the transition state of the gas-phase silylation Ni(acac)2 + SiH4 → Ni(SiH3)(acac) + Hacac, triplet path; Hacac: acetylacetone (enol), acac: acetylacetonate | ωB97X-V | forming H–O bond length 1.16 Å | MBO(H···O) for the bond being formed 0.46
transition state of the gas-phase reaction Ru(chd)(CO)2 + Si(OH)2(OSiH3)2 → RuH(OSi(OH)(OSiH3)2)(chd)(CO)2, singlet path; second reactant: a molecular model of a geminal silanol; surface modeled: silica; chd: 1,3-cyclohexadiene | ωB97X-D3(BJ) | breaking hydrogen–oxygen bond distance 1.46 Å | H–O Mayer BO (bond being broken) 0.22 | forming Ru–H bond length 1.61 Å | MBO(Ru···H) for the bond being formed 0.59 | forming Ru–O bond length 2.18 Å | MBO(Ru···O) for the bond being formed 0.37
transition state of the gas-phase silylation Pt(acac)2 + SiH4 → Pt(SiH3)(acac) + Hacac, singlet path, step 1 of 2; Hacac: acetylacetone (enol), acac: acetylacetonate | ωB97X-D3(BJ) | r(H–O) for the bond made in the reaction 2.36 Å | Mayer bond order of the H–O bond formed in the reaction 0.00
TS for the gas-phase reaction of CH3CH2OH with cyclo[OSiH2OSiH2OSiH2OSiH2] to give CH3CH2OSiH2OSiH2OSiH2OSiH2OH, singlet path; second reactant: a molecular model of a siloxane ring of four Si; surface modeled: silica | ωB97X-D3(BJ) | breaking hydrogen–oxygen bond distance 1.11 Å | H–O Mayer BO (bond being broken) 0.60 | breaking silicon–oxygen bond distance 2.03 Å | Si–O Mayer BO (bond being broken) 0.53 | forming H–O bond length 1.32 Å | MBO(H···O) for the bond being formed 0.32
product complex of the gas-phase reaction Hf(CH3O)(MeCp)2(CH3) + B(OH)(OSiH3)2 → Hf(OB(OSiH3)2)(MeCp)2(CH3) + CH3OH, singlet; second reactant: a molecular model of boron's hydroxyl; surface modeled: silica | ωB97X-D3(BJ) | r(H–O) for the bond made in the reaction 0.97 Å | Mayer bond order of the H–O bond formed in the reaction 0.94
TS of the silylation Si(OCH3)4(g) + SiH4(g) → CH3OSi(OCH3)(SiH3)OCH3(g) + CH3OH(g), singlet pathway | ωB97X-D3(BJ) | forming H–O bond length 1.07 Å | MBO(H···O) for the bond being formed 0.65
gas-phase reaction MoO2Cl2 + C6H5OH → MoO(OC6H5)(OH)Cl2, second reactant: a molecular model of a phenolic hydroxyl; surface modeled: an oxidised carbon mask, or a resist | ωB97X-D3(BJ) | product H-O distance for the bond that was broken 4.15 Å | MBO of the broken H–O bond in the product 0.00 | new Mo–O bond length in the product 1.85 Å | MBO(Mo–O) for the new bond in the product 1.00 | new H–O bond length in the product 0.96 Å | MBO(H–O) for the new bond in the product 0.94
saddle point of the gas-phase CH3CH2OH + SiH(NH2)3 → H2 + Si(NH2)3(OCH2CH3) reaction, singlet path; second reactant: a molecular model of a hydride on nitride; surface modeled: silicon nitride | ωB97X-D3(BJ) | breaking hydrogen–oxygen bond distance 1.10 Å | H–O Mayer BO (bond being broken) 0.56 | breaking silicon–hydrogen bond distance 1.81 Å | Si–H Mayer BO (bond being broken) 0.53 | H–H bond-forming distance 1.18 Å | H-H Mayer bond order (forming bond) 0.37
transition state of the gas-phase reaction MoOCl4 + Si(OH)2(OSiH3)2 → Mo(OSi(OH)(OSiH3)2)(OH)Cl4, singlet path; second reactant: a molecular model of a geminal silanol; surface modeled: silica | ωB97X-V | breaking hydrogen–oxygen bond distance 1.35 Å | H–O Mayer BO (bond being broken) 0.27 | forming Mo–O bond length 2.06 Å | MBO(Mo···O) for the bond being formed 0.63 | forming H–O bond length 1.12 Å | MBO(H···O) for the bond being formed 0.61
product complex for H2O + SiF(OSiH3)3 → HF + Si(OH)(OSiH3)3 in the gas phase, singlet; second reactant: a molecular model of a fluoride; surface modeled: silica | ωB97X-D3(BJ) | d(H–O) for the bond broken by the reaction 1.67 Å | Mayer bond order (MBO) of the H–O bond cleaved during the reaction 0.09 | d(Si–F) for the bond broken by the reaction 3.20 Å | Mayer bond order (MBO) of the Si–F bond cleaved during the reaction 0.07 | r(H–F) for the bond made in the reaction 0.95 Å | Mayer bond order of the H–F bond formed in the reaction 0.89
gas-phase reaction MoO2Br2 + Si(OH)(NH2)3 → MoO(OSi(NH2)3)(OH)Br2, second reactant: a molecular model of a silanol on nitride; surface modeled: silicon nitride | ωB97X-D3(BJ) (remark: the new group bends back onto the metal, which a surface may not allow) | product H-O distance for the bond that was broken 4.08 Å | MBO of the broken H–O bond in the product 0.00 | new Mo–O bond length in the product 1.86 Å | MBO(Mo–O) for the new bond in the product 1.02 | new H–O bond length in the product 0.96 Å | MBO(H–O) for the new bond in the product 0.92
the reactant complex of the gas-phase reaction CH3C(O)OH + cyclo[OSiH2OSiH2OSiH2OSiH2] → CH3C(O)OSiH2OSiH2OSiH2OSiH2OH, singlet; second reactant: a molecular model of a siloxane ring of four Si; surface modeled: silica | ωB97X-D3(BJ) | d(H–O) for the bond broken by the reaction 0.98 Å | Mayer bond order (MBO) of the H–O bond cleaved during the reaction 0.92 | d(Si–O) for the bond broken by the reaction 1.66 Å | Mayer bond order (MBO) of the Si–O bond cleaved during the reaction 1.02 | r(H–O) for the bond made in the reaction 1.87 Å | Mayer bond order of the H–O bond formed in the reaction 0.06
gas-phase reaction CH3C(O)OH + cyclo[OSiH2OSiH2OSiH2OSiH2] → CH3C(O)OSiH2OSiH2OSiH2OSiH2OH, second reactant: a molecular model of a siloxane ring of four Si; surface modeled: silica | ωB97X-D3(BJ) | reacting H-O bond length in reactant 1 0.97 Å | Mayer bond order (MBO) of the reactive H–O bond in the first reactant 0.95 | R_Si–O (reacting bond in reactant 2) 1.63 Å | MBO(Si–O) for the reacting bond in the second reactant 1.12 | Hirshfeld charge of the reacting Si atom in the second reactant 0.5 e
product complex of the gas-phase reaction Hf(CH3O)(MeCp)2(CH3) + Si(NH2)4 → Hf(NHSi(NH2)3)(MeCp)2(CH3) + CH3OH, singlet; second reactant: a molecular model of an amino group; surface modeled: silicon nitride | ωB97X-D3(BJ) | r(H–O) for the bond made in the reaction 0.98 Å | Mayer bond order of the H–O bond formed in the reaction 0.87
the gas-phase reaction CH3C(O)OH + Si(NH2)(OSiH3)3 → NH3 + Si(OSiH3)3(OC(O)(CH3)), second reactant: a molecular model of an amino group on oxide; surface modeled: silicon oxynitride | ωB97X-D3(BJ) | reacting H-O bond length in reactant 1 0.97 Å | Mayer bond order (MBO) of the reactive H–O bond in the first reactant 0.95 | R_Si–N (reacting bond in reactant 2) 1.70 Å | MBO(Si–N) for the reacting bond in the second reactant 1.31 | Hirshfeld charge of the reacting Si atom in the second reactant 0.58 e
gas-phase reaction H2O + cyclo[OSiH2OSiH2OSiH2OSiH2] → HOSiH2OSiH2OSiH2OSiH2OH, second reactant: a molecular model of a siloxane ring of four Si; surface modeled: silica | ωB97X-D3(BJ) | reacting H-O bond length in reactant 1 0.96 Å | Mayer bond order (MBO) of the reactive H–O bond in the first reactant 1.00 | R_Si–O (reacting bond in reactant 2) 1.63 Å | MBO(Si–O) for the reacting bond in the second reactant 1.12 | Hirshfeld charge of the reacting Si atom in the second reactant 0.5 e
transition state of the gas-phase protolysis Ir(acac)(cod) + HCl → Ir(cod)Cl + Hacac, singlet path; Hacac: acetylacetone (enol), acac: acetylacetonate, cod: 1,5-cyclooctadiene | ωB97X-D3(BJ) | forming H–O bond length 1.25 Å | MBO(H···O) for the bond being formed 0.34
gas-phase reaction CH3CH2OH + cyclo[OSiH2OSiH2OSiH2OSiH2] → CH3CH2OSiH2OSiH2OSiH2OSiH2OH, second reactant: a molecular model of a siloxane ring of four Si; surface modeled: silica | ωB97X-D3(BJ) | product H-O distance for the bond that was broken 1.93 Å | MBO of the broken H–O bond in the product 0.04 | new H–O bond length in the product 0.97 Å | MBO(H–O) for the new bond in the product 0.91 | new Si–O bond length in the product 1.65 Å | MBO(Si–O) for the new bond in the product 1.08
TS for the gas-phase reaction of H2O with cyclo[OSiH2OSiH2OSiH2OSiH2] to give HOSiH2OSiH2OSiH2OSiH2OH, singlet path; second reactant: a molecular model of a siloxane ring of four Si; surface modeled: silica | ωB97X-D3(BJ) | breaking hydrogen–oxygen bond distance 1.37 Å | H–O Mayer BO (bond being broken) 0.33 | breaking silicon–oxygen bond distance 1.83 Å | Si–O Mayer BO (bond being broken) 0.70 | forming H–O bond length 1.09 Å | MBO(H···O) for the bond being formed 0.59
the transition state of the gas-phase reaction CH3CH2OH + cyclo[OSiH2OSiH2OSiH2] → CH3CH2OSiH2OSiH2OSiH2OH, singlet path; second reactant: a molecular model of a siloxane ring of three Si; surface modeled: silica | ωB97X-D3(BJ) | breaking hydrogen–oxygen bond distance 1.12 Å | H–O Mayer BO (bond being broken) 0.59 | breaking silicon–oxygen bond distance 2.01 Å | Si–O Mayer BO (bond being broken) 0.58 | forming H–O bond length 1.30 Å | MBO(H···O) for the bond being formed 0.34
the reactant complex of the gas-phase protolysis Pt(acac)2 + HCl → Pt(acac)Cl + Hacac, singlet; Hacac: acetylacetone (enol), acac: acetylacetonate | ωB97X-D3(BJ) | r(H–O) for the bond made in the reaction 1.98 Å | Mayer bond order of the H–O bond formed in the reaction 0.02
transition state of the gas-phase silylation Rh(C2H4)2(acac) + SiH4 → Rh(C2H4)2(SiH3) + Hacac, singlet path, step 2 of 2; Hacac: acetylacetone (enol), acac: acetylacetonate | ωB97X-D3(BJ) | r(H–O) for the bond made in the reaction 1.44 Å | Mayer bond order of the H–O bond formed in the reaction 0.26
transition state of the gas-phase protolysis Co(acac)2 + HCl → Co(acac)Cl + Hacac, quartet path; Hacac: acetylacetone (enol), acac: acetylacetonate | ωB97X-D3(BJ) | forming H–O bond length 1.39 Å | MBO(H···O) for the bond being formed 0.23
product complex for CH3CH2OH + Si(OCH3)(OSiH3)3 → Si(OH)(OSiH3)3 + CH3CH2OCH3 in the gas phase, singlet; second reactant: a molecular model of a methoxy group; surface modeled: silica | ωB97X-D3(BJ) | d(H–O) for the bond broken by the reaction 1.79 Å | Mayer bond order (MBO) of the H–O bond cleaved during the reaction 0.06 | d(C–O) for the bond broken by the reaction 3.67 Å | Mayer bond order (MBO) of the C–O bond cleaved during the reaction 0.00 | r(H–O) for the bond made in the reaction 0.98 Å | Mayer bond order of the H–O bond formed in the reaction 0.90